Task: estimate the r2SCAN result for hexagonal HfCuGe (P-6m2).
Answer: density 11.00 g/cm³, mean distance to the nearest neighbour 2.531 Å, lattice constant a 4.086 Å, lattice constant c 3.286 Å and mean distance from the Ge site to its 3 nearest neighbours 2.359 Å

Task: estimate the r2SCAN result for monoclinic Mg2ScNbO6 (C2/m).
Answer: density 4.204 g/cm³, mean distance to the nearest neighbour 1.994 Å, lattice constant a 9.300 Å, lattice constant b 5.574 Å, lattice constant c 5.172 Å and β of the conventional cell 123.7 °